Calculated properties

compound, symmetry, system, theory, largest moment of an atom by PBEsol+U+V [μB]
Ba3CdCo2O6, #5, element: Co, PBEsol+U+V (U and V by linear response), 2.41